Relaxed structures from a DFT study of these cases:
- N on Si's site with added H near the interface of Si4O5N2 on Si(001)
- N on Si's site near the interface of Si4O5N2 on Si(001)

They can include metastable forms and reference structures, such as a clean host or a free molecule. Learned potentials proposed many of the starting structures, and made any amorphous part.

A periodic cell (H6N23O54Si153, charge +1), relaxed in r2SCAN:
236
Lattice="11.5491 0 0 0 11.5491 0 -0.5436 -0.5228 28.8671" pbc="T T T"
O 10.917 7.305 0.17
O 0.4 11.377 0.314
O 3.308 11.352 0.336
Si 10.305 11.432 0.509
Si 9.302 3.855 0.576
O 5.148 6.04 0.603
Si 4.951 11.269 0.628
Si 2.199 3.566 0.653
Si 4.574 7.553 0.663
Si 5.199 3.293 0.831
Si 9.472 7.464 1.009
Si 2.272 7.61 1.02
Si 1.85 11.375 1.133
Si 9.562 1.807 1.823
O 5.55 8.089 1.855
Si 5.47 5.249 2.044
Si 1.793 5.543 2.022
Si 9.554 9.597 1.966
Si 5.49 1.474 2.152
Si 1.836 1.852 2.249
Si 9.379 5.534 2.233
Si 5.535 9.684 2.293
Si 1.818 9.444 2.387
Si 7.589 1.751 3.282
Si 11.347 1.89 3.429
Si 7.391 5.63 3.424
Si 11.401 5.585 3.433
Si 7.619 9.679 3.396
Si 3.646 5.584 3.511
Si 11.337 9.482 3.522
Si 3.699 1.755 3.644
Si 3.688 9.595 3.747
Si 7.498 7.638 4.712
Si 11.356 -0.073 4.795
Si 7.585 -0.04 4.83
Si 7.505 3.688 4.758
Si 11.351 7.526 4.82
Si 3.696 3.72 4.931
Si 11.366 3.74 4.878
Si 3.695 7.541 4.878
Si 3.638 -0.072 5.061
Si 5.657 -0.088 6.228
Si 9.475 -0.075 6.214
Si 1.735 3.724 6.247
Si 5.647 3.715 6.228
Si 9.414 3.755 6.213
Si 1.731 7.57 6.191
Si 5.638 7.592 6.188
Si 9.404 7.57 6.151
Si 1.662 -0.079 6.261
Si 1.702 9.511 7.541
Si 9.44 9.508 7.535
Si 1.712 1.821 7.615
Si 5.628 1.806 7.596
Si 9.452 1.824 7.597
Si 1.735 5.673 7.589
Si 5.649 5.673 7.565
Si 9.415 5.703 7.6
Si 5.611 9.517 7.557
Si 3.675 1.809 8.905
Si 3.692 5.68 8.913
Si 3.642 9.542 8.872
Si 7.524 9.527 8.927
Si 11.361 9.525 8.924
Si 7.528 1.796 8.964
Si 11.367 1.815 8.983
Si 7.507 5.709 9.001
Si 11.37 5.712 8.979
Si -0.172 -0.135 10.34
Si 3.654 -0.104 10.26
Si 7.514 -0.133 10.341
Si -0.184 3.747 10.3
Si 3.678 3.728 10.253
Si 7.516 3.731 10.281
Si 3.649 7.639 10.25
Si -0.134 7.678 10.358
Si 7.48 7.671 10.364
Si 1.764 3.723 11.624
Si 5.591 3.74 11.62
Si 9.429 3.684 11.625
Si 1.789 -0.119 11.694
Si 5.535 -0.111 11.66
Si 9.448 -0.129 11.698
Si 9.457 7.666 11.654
Si 5.482 7.774 11.7
Si 1.832 7.686 11.758
Si 5.534 5.749 12.838
Si 9.476 5.658 12.845
Si 1.734 1.817 13.032
Si 5.546 1.809 12.996
Si 1.742 5.645 12.961
Si 9.425 1.795 13.058
Si 9.451 9.531 13.106
Si 2.107 9.63 13.215
Si 5.291 9.677 13.227
Si 7.505 5.816 14.036
N 3.708 9.894 14.169
Si -0.219 5.462 14.252
Si 3.69 5.591 14.273
Si -0.19 1.715 14.419
Si 7.453 1.734 14.379
Si 3.654 1.753 14.399
Si -0.04 9.476 14.417
Si 7.434 9.665 14.52
Si 7.304 3.89 15.252
Si -0.129 7.394 15.518
Si 3.72 11.196 15.498
Si 7.534 7.582 15.589
Si 3.575 3.725 15.733
Si -0.191 -0.201 15.827
Si 11.234 3.607 15.804
Si 7.614 -0.019 16.058
Si 3.736 7.041 16.119
Si 9.026 3.863 16.732
Si 5.568 4.395 16.783
Si 9.49 7.087 16.796
Si 1.829 -0.017 16.939
H 2.105 1.465 16.968
Si 1.657 4.282 17.048
Si 1.587 6.812 16.994
Si 5.872 6.771 17.001
Si 5.543 -0.154 17.211
N 9.278 5.423 17.411
Si 9.662 -0.061 17.485
O 8.257 2.73 17.714
O 5.312 10.019 18.136
N 5.589 1.257 18.335
O 5.984 3.87 18.306
O 1.309 7.788 18.272
N 9.788 7.607 18.432
O 10.187 1.106 18.536
Si 6.856 2.51 18.536
O 1.956 3.632 18.519
O 6.329 6.874 18.55
O 9.478 10.197 18.455
Si 9.71 5.976 18.959
Si 1.837 -0.143 19.319
Si 9.395 8.911 19.437
O 11.143 5.404 19.456
O 3.4 8.592 19.539
Si 4.414 9.866 19.513
N 3.548 -0.181 19.579
Si 4.519 1.244 19.747
Si 1.794 8.314 19.723
N 1.035 1.408 19.881
Si 7.169 7.01 19.941
Si 10.854 1.28 20.024
O 7.383 2.229 20.026
Si 1.911 2.96 20.005
N 7.806 8.619 20.014
N 8.507 5.878 20.143
N 1.179 9.932 20.066
N 3.473 2.452 20.53
O 1.37 7.032 20.704
O 7.561 -0.356 20.776
Si 0.447 5.635 20.83
O 10.369 8.994 20.782
O 5.412 9.647 20.761
O 10.594 -0.046 20.897
O 10.159 2.47 20.889
O 1.315 4.215 20.948
H 6.153 6.794 20.968
Si 7.01 9.699 21.06
Si 7.045 1.13 21.192
Si -0.104 10.166 21.199
N 5.364 1.096 21.291
Si 9.026 5.608 21.759
Si 3.885 1.553 22.044
N 10.76 5.823 22.043
H 2.908 0.462 22.066
O 8.618 4.117 22.226
Si 9.254 2.636 22.256
O 7.991 1.618 22.405
O 8.104 6.677 22.556
O 7.302 9.243 22.595
O 0.54 10.374 22.678
Si 7.229 7.795 23.329
O 5.643 7.408 23.377
O 3.967 2.011 23.606
O 10.168 2.415 23.556
Si 10.97 6.149 23.733
H 1.213 4.663 23.789
O 10.812 7.737 24.07
Si 1.016 10.891 24.174
N 0.87 5.453 24.322
O 3.232 8.093 24.341
O 2.526 -0.072 24.366
H 7.079 4.366 24.357
O 9.644 5.529 24.457
O 0.069 0.56 24.64
Si 4.709 7.51 24.699
Si 3.597 1.037 24.904
N 7.841 7.745 24.925
Si 10.493 1.667 24.951
N 0.883 9.484 25.129
N 7.11 4.953 25.179
Si 8.388 6.081 25.331
Si 10.91 8.753 25.344
O 4.929 0.276 25.42
O 4.599 6.028 25.389
O 9.793 9.915 25.431
Si 2.203 8.505 25.549
O 9.216 0.923 25.61
N 5.382 8.623 25.826
O 10.999 2.802 25.972
Si 1.355 5.552 25.979
Si 7.064 8.834 26.039
N 7.279 10.556 26.027
O 3.043 1.965 26.109
Si 5.735 5.148 26.179
O 1.813 7.081 26.22
Si 8.907 11.015 26.249
O 2.482 4.473 26.406
Si 5.941 -0.073 26.659
O 10.884 7.914 26.72
O 2.963 9.386 26.66
N 5.103 3.674 26.801
Si 3.41 3.287 27.014
N 0.01 5.26 27.022
N 8.875 6.155 26.954
Si 4.459 9.112 27.178
O 6.5 1.305 27.308
Si -0.393 3.62 27.353
O 6.296 6.04 27.427
Si 10.463 6.516 27.435
O 7.462 8.386 27.555
O 9.233 11.014 27.842
Si 6.086 2.758 27.936
N 5.102 10.553 27.886
Si 7.63 6.801 27.955
O 0.726 2.83 28.2
O 4.385 7.903 28.232
O 9.894 3.598 28.329
O 7.435 3.46 28.486
H 1.208 7.338 28.533
N 3.194 2.985 28.73

A periodic cell (H6N23O54Si153, charge +1), relaxed in r2SCAN:
236
Lattice="11.5491 0 0 0 11.5491 0 -0.5436 -0.5228 28.8671" pbc="T T T"
O 10.907 7.296 0.166
O 3.291 11.33 0.332
O 0.384 11.357 0.313
Si 10.289 11.423 0.508
Si 9.293 3.845 0.576
O 5.136 6.025 0.597
Si 4.934 11.254 0.631
Si 2.19 3.558 0.669
Si 4.559 7.536 0.657
Si 5.189 3.282 0.836
Si 9.462 7.448 1.007
Si 2.256 7.588 1.02
Si 1.834 11.355 1.132
Si 9.544 1.793 1.825
O 5.533 8.072 1.849
Si 5.455 5.239 2.043
Si 1.774 5.527 2.035
Si 9.534 9.581 1.965
Si 5.469 1.458 2.15
Si 9.364 5.519 2.237
Si 1.82 1.83 2.25
Si 5.514 9.664 2.294
Si 1.798 9.422 2.385
Si 7.564 1.729 3.282
Si 11.331 1.863 3.431
Si 7.368 5.612 3.421
Si 11.381 5.556 3.447
Si 7.596 9.656 3.397
Si 3.63 5.562 3.514
Si 11.316 9.454 3.522
Si 3.678 1.727 3.646
Si 3.666 9.567 3.747
Si 7.468 7.614 4.713
Si 7.555 -0.065 4.83
Si 7.462 3.668 4.751
Si 11.325 7.499 4.827
Si 11.334 11.446 4.796
Si 3.668 3.692 4.929
Si 11.341 3.704 4.891
Si 3.67 7.515 4.883
Si 3.614 11.447 5.061
Si 9.37 7.532 6.15
Si 9.445 -0.107 6.208
Si 5.607 3.684 6.237
Si 9.364 3.718 6.196
Si 1.707 7.537 6.198
Si 5.609 7.562 6.197
Si 5.627 11.427 6.234
Si 1.639 -0.114 6.264
Si 1.718 3.689 6.259
Si 1.675 9.476 7.548
Si 9.398 9.473 7.524
Si 1.688 1.779 7.624
Si 5.58 1.77 7.604
Si 9.38 1.794 7.583
Si 1.716 5.64 7.601
Si 5.607 5.641 7.575
Si 9.383 5.654 7.588
Si 5.576 9.485 7.567
Si 3.643 1.748 8.942
Si 11.302 1.824 8.932
Si 3.609 9.501 8.893
Si 7.49 9.474 8.931
Si 11.314 9.493 8.904
Si 7.464 1.718 8.984
Si 7.479 5.633 8.987
Si 3.662 5.658 8.952
Si 11.338 5.675 8.967
Si 11.251 -0.117 10.245
Si 3.589 -0.173 10.315
Si 3.659 3.683 10.264
Si 7.492 3.658 10.284
Si 11.354 3.718 10.302
Si -0.171 7.64 10.334
Si 3.624 7.626 10.309
Si 7.467 7.59 10.329
Si 7.4 11.331 10.385
Si 1.613 -0.061 11.592
Si 5.572 3.627 11.629
Si 9.415 3.649 11.617
Si 1.757 3.731 11.643
Si 9.425 7.604 11.627
Si 9.375 -0.143 11.673
Si 5.519 7.647 11.705
Si 1.755 7.691 11.768
Si 5.431 11.238 11.796
Si 5.545 5.628 12.84
Si 9.483 5.615 12.841
Si 5.52 1.682 13.002
Si 1.712 1.802 13.022
Si 1.775 5.653 12.986
Si 9.354 9.499 13.037
Si 9.429 1.768 13.056
Si 1.633 9.732 13.114
Si 5.455 9.373 13.415
Si 7.524 5.758 14.041
Si -0.207 5.474 14.243
Si 3.737 5.632 14.309
Si 3.644 1.514 14.391
Si -0.188 1.753 14.438
Si 7.448 1.754 14.355
Si 11.247 9.475 14.386
Si 7.524 9.561 14.526
N 4.294 9.18 14.817
Si 3.132 10.538 14.876
Si 7.34 3.86 15.313
Si -0.082 7.418 15.495
Si 7.599 7.509 15.614
Si 3.648 3.664 15.698
Si 3.952 7.62 15.714
Si -0.217 -0.195 15.797
Si -0.232 3.657 15.834
Si 7.696 -0.032 15.955
H 2.295 1.223 16.738
Si 9.104 3.883 16.753
Si 5.6 4.425 16.797
Si 1.836 7.002 16.786
Si 9.569 7.1 16.784
Si 1.87 -0.217 16.853
Si 5.825 6.786 16.945
Si 1.804 4.383 16.995
N 9.318 5.451 17.404
Si 5.986 -0.069 17.54
Si 9.718 -0.038 17.505
O 8.343 2.823 17.835
O 5.343 10.124 18.146
O 1.458 7.85 18.153
O 6.009 3.942 18.36
N 9.835 7.636 18.431
O 10.209 1.132 18.55
N 5.743 1.322 18.486
O 2.048 3.719 18.491
O 6.299 6.977 18.511
O 9.49 10.23 18.463
Si 6.954 2.667 18.658
Si 9.722 6.003 18.949
Si 1.869 -0.116 19.267
O 11.139 5.399 19.448
Si 9.426 8.929 19.435
O 3.448 8.645 19.544
Si 4.427 9.926 19.547
N 3.582 -0.115 19.583
Si 1.83 8.341 19.64
Si 4.558 1.295 19.83
N 1.086 1.454 19.805
Si 7.158 7.061 19.89
Si 10.91 1.318 20.023
Si 1.961 3.024 19.959
N 7.827 8.668 20.001
N 1.21 9.958 20.015
N 8.499 5.92 20.118
O 7.409 2.354 20.162
N 3.509 2.508 20.552
O 1.371 7.068 20.614
O 7.574 -0.29 20.787
Si 0.46 5.667 20.797
O 10.398 9.031 20.778
O 5.453 9.717 20.762
O 10.674 -0.009 20.898
O 10.208 2.49 20.903
O 1.342 4.252 20.922
H 6.159 6.85 20.937
Si 7.054 9.744 21.067
Si -0.049 10.182 21.179
Si 7.071 1.188 21.27
N 5.383 1.14 21.373
Si 9.033 5.643 21.732
N 10.774 5.86 22.02
H 2.896 0.533 22.077
Si 3.885 1.614 22.094
O 8.65 4.144 22.203
Si 9.299 2.67 22.269
O 8.048 1.635 22.469
O 8.109 6.7 22.542
O 7.329 9.271 22.596
O 0.603 10.364 22.656
Si 7.239 7.814 23.322
O 5.649 7.439 23.365
O 10.214 2.465 23.57
O 3.953 2.054 23.655
Si 10.972 6.163 23.718
H 1.199 4.66 23.782
O 10.814 7.748 24.065
Si 1.03 10.888 24.166
H 7.077 4.373 24.342
N 0.865 5.456 24.313
O 3.234 8.093 24.335
O 2.534 -0.063 24.37
O 9.643 5.54 24.439
O 0.065 0.55 24.606
Si 4.714 7.514 24.691
Si 3.591 1.044 24.934
Si 10.507 1.669 24.948
N 7.843 7.751 24.92
N 0.885 9.486 25.125
N 7.111 4.952 25.169
Si 8.388 6.083 25.32
Si 10.911 8.757 25.344
O 4.928 0.282 25.428
O 4.605 6.026 25.366
O 9.794 9.918 25.434
Si 2.203 8.501 25.544
O 9.22 0.924 25.59
N 5.383 8.62 25.827
O 11.021 2.779 25.989
Si 1.348 5.548 25.973
Si 7.064 8.835 26.039
N 7.276 10.558 26.028
O 3.029 1.954 26.144
Si 5.732 5.143 26.169
O 1.809 7.077 26.212
Si 8.906 11.022 26.244
O 2.476 4.47 26.401
Si 5.938 -0.077 26.668
O 10.883 7.911 26.716
O 2.963 9.381 26.654
N 5.095 3.673 26.801
N 8.871 6.153 26.943
Si 3.4 3.291 27.028
N 0.004 5.254 27.017
Si 4.456 9.102 27.179
O 6.495 1.302 27.317
Si -0.396 3.615 27.362
O 6.291 6.038 27.415
Si 10.458 6.512 27.43
O 7.462 8.381 27.553
O 9.226 11.027 27.837
Si 6.076 2.756 27.94
Si 7.626 6.793 27.949
N 5.096 10.542 27.889
O 0.717 2.829 28.216
O 4.371 7.889 28.226
O 9.881 3.593 28.325
O 7.424 3.459 28.489
H 1.196 7.307 28.53
N 3.183 2.989 28.742

A periodic cell (H6N23O54Si153, charge -1), relaxed in r2SCAN:
236
Lattice="11.5491 0 0 0 11.5491 0 -0.5436 -0.5228 28.8671" pbc="T T T"
O 10.899 7.295 0.164
O 0.374 11.343 0.304
O 3.277 11.316 0.325
Si 10.278 11.416 0.498
Si 9.285 3.84 0.573
O 5.119 6.017 0.588
Si 4.922 11.243 0.626
Si 2.181 3.549 0.652
Si 4.545 7.529 0.652
Si 5.181 3.276 0.826
Si 9.452 7.444 1.004
Si 2.244 7.582 1.025
Si 1.822 11.345 1.129
Si 9.532 1.783 1.811
O 5.527 8.066 1.836
Si 5.442 5.231 2.037
Si 1.762 5.514 2.03
Si 9.521 9.577 1.961
Si 5.455 1.449 2.135
Si 1.804 1.824 2.24
Si 9.347 5.514 2.23
Si 5.503 9.655 2.292
Si 1.784 9.417 2.392
Si 7.55 1.712 3.262
Si 11.31 1.854 3.423
Si 11.361 5.548 3.443
Si 7.356 5.603 3.416
Si 7.583 9.646 3.396
Si 3.62 5.55 3.511
Si 11.298 9.449 3.525
Si 3.667 1.719 3.637
Si 3.658 9.558 3.749
Si 7.451 3.643 4.726
Si 7.456 7.602 4.713
Si 7.541 -0.071 4.823
Si 11.304 7.49 4.828
Si 11.311 11.442 4.8
Si 3.661 3.679 4.927
Si 11.305 3.694 4.884
Si 3.66 7.503 4.885
Si 3.604 11.443 5.06
Si 9.419 -0.111 6.217
Si 1.69 3.673 6.228
Si 5.617 3.666 6.223
Si 9.325 3.692 6.2
Si 1.69 7.525 6.192
Si 5.602 7.549 6.199
Si 9.35 7.522 6.161
Si 5.62 11.422 6.234
Si 1.623 11.432 6.257
Si 1.657 9.47 7.536
Si 9.366 9.471 7.535
Si 1.669 1.782 7.612
Si 5.595 1.765 7.606
Si 9.359 1.778 7.615
Si 1.682 5.61 7.573
Si 5.616 5.616 7.565
Si 9.323 5.628 7.586
Si 5.569 9.477 7.567
Si 3.639 1.764 8.899
Si 11.3 1.797 8.948
Si 3.649 5.597 8.886
Si 11.286 5.61 8.922
Si 3.596 9.495 8.873
Si 11.294 9.484 8.892
Si 7.448 1.707 9.042
Si 7.445 5.663 9.046
Si 7.464 9.482 8.965
Si 3.578 7.548 10.197
Si 11.256 7.572 10.236
Si 3.611 -0.14 10.257
Si 11.268 -0.141 10.271
Si 3.662 3.667 10.268
Si 7.484 3.671 10.322
Si 11.351 3.692 10.32
Si 7.382 7.643 10.421
Si 7.388 11.311 10.466
Si 1.651 7.527 11.542
Si 1.675 -0.143 11.57
Si 9.408 -0.171 11.715
Si 9.418 3.649 11.651
Si 1.769 3.652 11.665
Si 5.56 3.651 11.668
Si 5.341 7.709 11.739
Si 9.399 7.652 11.666
Si 5.366 11.256 11.84
Si 9.473 5.64 12.85
Si 1.977 9.461 12.827
Si 5.511 5.686 12.86
Si 1.763 5.621 12.95
Si 1.764 1.709 13.053
Si 5.554 1.705 13.052
Si 9.448 1.758 13.083
Si 9.506 9.518 13.147
Si 4.442 9.458 13.256
Si 7.508 5.826 14.045
Si -0.198 5.48 14.243
Si 3.703 5.769 14.332
Si 0.05 9.444 14.31
Si 7.489 1.718 14.416
Si 7.5 9.716 14.442
Si 3.693 1.628 14.469
Si -0.146 1.712 14.452
N 4.188 9.409 15.069
Si 7.351 3.887 15.268
Si -0.043 7.424 15.504
Si 7.599 7.646 15.553
Si 3.654 3.784 15.715
Si -0.095 -0.256 15.793
Si -0.215 3.65 15.82
Si 3.91 7.76 15.832
Si 3.904 11.055 15.805
Si 7.727 -0.046 16.063
Si 9.107 3.896 16.723
Si 9.543 7.131 16.742
Si 5.645 4.485 16.781
Si 5.864 6.856 16.911
Si 1.823 7.007 16.863
Si 1.896 -0.015 16.98
H 2.17 1.467 16.962
Si 1.792 4.415 17.029
Si 5.699 -0.096 17.326
N 9.345 5.466 17.38
Si 9.744 -0.028 17.459
O 8.35 2.813 17.776
O 1.435 7.87 18.223
O 6.058 3.96 18.326
O 5.482 10.091 18.292
N 5.695 1.34 18.402
N 9.817 7.662 18.401
O 10.307 1.143 18.509
O 2.024 3.737 18.524
O 6.347 6.986 18.486
O 9.538 10.269 18.487
Si 6.939 2.613 18.575
Si 9.746 6.032 18.918
Si 1.902 -0.078 19.332
O 11.17 5.458 19.446
Si 9.431 8.957 19.416
N 3.617 -0.112 19.616
O 3.473 8.663 19.592
Si 4.491 9.934 19.589
Si 1.86 8.375 19.691
Si 4.588 1.321 19.767
N 1.108 1.483 19.901
Si 7.185 7.076 19.866
Si 10.93 1.331 20.005
Si 1.971 3.043 19.991
N 7.844 8.676 20.018
O 7.444 2.32 20.082
N 8.531 5.938 20.103
N 1.24 9.986 20.073
N 3.53 2.529 20.548
O 1.4 7.097 20.675
O 7.601 -0.302 20.812
Si 0.483 5.7 20.802
O 10.408 9.035 20.769
O 10.665 0.01 20.895
O 10.212 2.508 20.878
H 6.189 6.843 20.915
O 5.45 9.702 20.874
O 1.36 4.288 20.952
Si 7.062 9.745 21.081
Si 7.091 1.191 21.213
Si -0.062 10.201 21.174
N 5.412 1.166 21.331
Si 9.048 5.649 21.706
Si 3.918 1.613 22.05
N 10.783 5.871 22.021
H 2.937 0.525 22.07
Si 9.304 2.675 22.234
O 8.669 4.156 22.2
O 8.045 1.659 22.432
O 8.123 6.679 22.557
O 7.373 9.266 22.616
O 0.55 10.381 22.68
Si 7.255 7.808 23.312
O 5.661 7.436 23.362
O 10.213 2.447 23.547
O 3.976 2.044 23.63
H 1.277 4.737 23.737
Si 10.972 6.16 23.712
O 10.807 7.745 24.07
Si 1.016 10.896 24.166
H 7.086 4.37 24.333
N 0.868 5.46 24.315
O 3.234 8.083 24.332
O 2.525 -0.061 24.361
O 9.661 5.531 24.46
O 0.068 0.558 24.653
Si 4.719 7.509 24.678
Si 3.594 1.047 24.899
Si 10.49 1.673 24.934
N 7.843 7.74 24.922
N 0.884 9.486 25.127
N 7.119 4.94 25.167
Si 8.393 6.077 25.315
Si 10.909 8.756 25.34
O 4.917 0.272 25.423
O 4.611 6.019 25.355
O 9.79 9.916 25.429
Si 2.202 8.5 25.537
O 9.202 0.922 25.575
N 5.381 8.61 25.823
O 10.973 2.795 25.982
Si 1.347 5.551 25.97
Si 7.063 8.825 26.032
N 7.269 10.549 26.023
O 3.032 1.961 26.113
Si 5.737 5.136 26.159
O 1.812 7.08 26.219
Si 8.897 11.02 26.232
O 2.478 4.476 26.4
O 2.964 9.382 26.644
Si 5.927 -0.087 26.659
O 10.878 7.916 26.719
N 5.095 3.668 26.792
N 8.869 6.149 26.944
Si 3.399 3.286 27.012
N 0.002 5.259 27.014
Si 4.453 9.092 27.172
O 6.484 1.291 27.309
Si -0.407 3.62 27.353
O 6.289 6.029 27.41
Si 10.454 6.514 27.428
O 7.454 8.376 27.55
O 9.22 11.026 27.825
Si 6.072 2.749 27.931
Si 7.621 6.788 27.945
N 5.091 10.531 27.885
O 0.715 2.825 28.189
O 4.355 7.876 28.216
O 9.889 3.606 28.342
O 7.428 3.445 28.465
H 1.186 7.306 28.536
N 3.177 2.977 28.725

A periodic cell (H6N23O54Si153, charge +1), relaxed in HSE06:
236
Lattice="11.5491 0 0 0 11.5491 0 -0.5436 -0.5228 28.8671" pbc="T T T"
O 10.922 7.294 0.166
O 0.397 11.379 0.339
O 3.305 11.348 0.355
Si 10.305 11.432 0.531
Si 9.307 3.844 0.58
O 5.152 6.048 0.624
Si 4.946 11.266 0.635
Si 2.202 3.573 0.662
Si 4.577 7.558 0.688
Si 5.187 3.302 0.836
Si 9.481 7.461 1.003
Si 2.276 7.606 1.048
Si 1.849 11.377 1.149
Si 9.569 1.807 1.841
O 5.551 8.094 1.877
Si 1.801 5.541 2.045
Si 9.561 9.592 1.977
Si 5.468 5.253 2.059
Si 5.487 1.479 2.153
Si 9.384 5.532 2.232
Si 1.843 1.856 2.259
Si 5.535 9.688 2.306
Si 1.819 9.446 2.403
Si 7.589 1.752 3.287
Si 11.354 1.893 3.44
Si 7.398 5.628 3.43
Si 11.403 5.585 3.442
Si 7.623 9.679 3.402
Si 3.65 5.588 3.529
Si 11.338 9.482 3.536
Si 3.704 1.758 3.654
Si 3.69 9.6 3.759
Si 7.502 7.638 4.715
Si 11.36 -0.071 4.802
Si 7.588 -0.039 4.834
Si 7.509 3.687 4.763
Si 11.353 7.525 4.828
Si 3.702 3.721 4.942
Si 11.369 3.743 4.888
Si 3.698 7.545 4.888
Si 3.641 -0.068 5.071
Si 5.662 -0.086 6.232
Si 9.478 -0.072 6.218
Si 5.654 3.717 6.235
Si 9.416 3.756 6.219
Si 1.733 7.572 6.197
Si 5.643 7.594 6.193
Si 9.406 7.571 6.156
Si 1.663 -0.076 6.266
Si 1.739 3.728 6.254
Si 1.705 9.513 7.543
Si 9.443 9.51 7.537
Si 1.714 1.823 7.619
Si 5.634 1.807 7.599
Si 9.455 1.826 7.6
Si 1.738 5.676 7.595
Si 5.654 5.676 7.569
Si 9.418 5.706 7.604
Si 5.616 9.52 7.559
Si 3.679 1.812 8.904
Si 3.696 5.683 8.914
Si 3.646 9.546 8.871
Si 7.528 9.529 8.928
Si 11.363 9.528 8.925
Si 7.532 1.796 8.966
Si 11.369 1.818 8.985
Si 7.511 5.713 9.004
Si 11.373 5.717 8.982
Si 3.682 3.73 10.249
Si 3.652 7.644 10.248
Si -0.17 -0.132 10.339
Si 3.657 -0.1 10.258
Si 7.518 -0.132 10.341
Si 7.522 3.733 10.277
Si -0.181 3.751 10.298
Si -0.13 7.683 10.359
Si 7.484 7.676 10.366
Si 1.768 3.729 11.618
Si 5.596 3.741 11.611
Si 9.433 3.686 11.622
Si 1.792 -0.112 11.689
Si 5.538 -0.106 11.656
Si 9.451 -0.127 11.697
Si 9.461 7.67 11.653
Si 5.483 7.784 11.697
Si 1.837 7.695 11.757
Si 9.483 5.661 12.839
Si 5.542 5.753 12.822
Si 1.735 1.824 13.024
Si 5.55 1.815 12.99
Si 1.743 5.651 12.953
Si 9.427 1.797 13.052
Si 9.454 9.534 13.106
Si 2.116 9.642 13.212
Si 5.289 9.686 13.225
Si 7.508 5.817 14.023
Si -0.214 5.463 14.247
Si 3.699 5.578 14.249
N 3.71 9.904 14.162
Si -0.189 1.72 14.41
Si 7.456 1.736 14.371
Si 3.655 1.759 14.386
Si -0.033 9.48 14.413
Si 7.435 9.67 14.516
Si 7.305 3.895 15.24
Si -0.12 7.393 15.513
Si 3.72 11.204 15.482
Si 7.544 7.579 15.573
Si 3.572 3.727 15.722
Si -0.19 -0.194 15.818
Si 11.233 3.61 15.794
Si 7.613 -0.013 16.051
Si 3.754 6.972 16.126
Si 9.024 3.867 16.723
Si 5.568 4.395 16.768
Si 9.495 7.08 16.786
Si 1.832 0.004 16.922
H 2.105 1.486 16.928
Si 1.653 4.278 17.038
Si 1.59 6.791 16.988
Si 5.896 6.767 16.998
Si 5.535 -0.144 17.2
N 9.284 5.422 17.41
Si 9.663 -0.055 17.477
O 8.248 2.728 17.69
O 5.302 10.031 18.12
N 5.58 1.263 18.319
O 5.979 3.867 18.287
O 1.342 7.778 18.259
N 9.781 7.611 18.417
O 9.479 10.197 18.434
O 10.187 1.103 18.535
Si 6.851 2.509 18.518
O 1.956 3.63 18.507
O 6.343 6.878 18.546
Si 9.711 5.985 18.956
Si 1.841 -0.134 19.304
Si 9.4 8.918 19.423
O 11.142 5.422 19.457
O 3.41 8.602 19.536
Si 4.417 9.879 19.502
N 3.549 -0.172 19.567
Si 4.517 1.253 19.735
Si 1.808 8.316 19.71
N 1.037 1.413 19.867
Si 7.181 7.024 19.937
Si 10.86 1.276 20.02
O 7.381 2.221 20.003
Si 1.91 2.966 19.993
N 7.815 8.632 20.01
N 1.191 9.935 20.044
N 8.515 5.894 20.145
N 3.469 2.454 20.522
O 1.378 7.04 20.694
O 5.42 9.661 20.743
O 7.563 -0.35 20.793
Si 0.452 5.648 20.825
O 10.385 8.998 20.756
O 10.613 -0.052 20.888
O 10.165 2.451 20.899
O 1.316 4.225 20.932
H 6.159 6.813 20.962
Si 7.012 9.704 21.057
Si 7.042 1.139 21.18
Si -0.087 10.162 21.183
N 5.363 1.108 21.272
Si 9.034 5.619 21.759
Si 3.885 1.553 22.033
N 10.768 5.842 22.041
H 2.915 0.457 22.056
O 8.643 4.123 22.213
Si 9.255 2.635 22.257
O 7.976 1.641 22.393
O 8.097 6.676 22.553
O 7.29 9.235 22.588
O 0.558 10.361 22.663
Si 7.22 7.791 23.325
O 5.635 7.406 23.38
O 3.975 2.003 23.596
O 10.145 2.402 23.57
Si 10.969 6.157 23.734
H 1.229 4.689 23.772
O 10.809 7.74 24.083
Si 1.018 10.883 24.162
N 0.862 5.452 24.323
O 2.519 -0.06 24.358
H 7.084 4.361 24.368
O 9.637 5.538 24.444
O 3.235 8.081 24.35
O 0.056 0.541 24.618
Si 4.712 7.504 24.708
Si 3.6 1.037 24.897
N 7.829 7.746 24.922
Si 10.49 1.65 24.956
N 0.889 9.479 25.123
N 7.116 4.954 25.183
Si 8.387 6.088 25.324
O 4.922 0.264 25.419
O 4.613 6.026 25.397
Si 10.917 8.75 25.357
O 9.793 9.9 25.469
O 9.223 0.905 25.629
Si 2.204 8.493 25.553
N 5.378 8.619 25.837
O 11.011 2.773 25.981
Si 1.351 5.543 25.977
Si 7.059 8.833 26.042
N 7.275 10.553 26.043
O 3.061 1.972 26.1
Si 5.746 5.147 26.187
O 1.812 7.069 26.221
Si 8.906 11.005 26.276
O 2.48 4.468 26.399
Si 5.929 -0.079 26.663
O 10.907 7.905 26.727
O 2.96 9.367 26.668
N 5.108 3.679 26.811
N 8.883 6.166 26.943
Si 3.414 3.291 27.012
N 0.005 5.246 27.015
Si 4.455 9.104 27.191
O 6.473 1.301 27.313
Si -0.398 3.607 27.354
O 6.311 6.033 27.435
Si 10.471 6.509 27.433
O 7.463 8.382 27.553
Si 6.077 2.754 27.945
Si 7.642 6.802 27.95
N 5.091 10.548 27.892
O 9.225 11.011 27.868
O 0.714 2.839 28.225
O 9.878 3.584 28.314
O 4.382 7.91 28.257
O 7.427 3.431 28.513
H 1.216 7.316 28.557
N 3.19 2.994 28.729
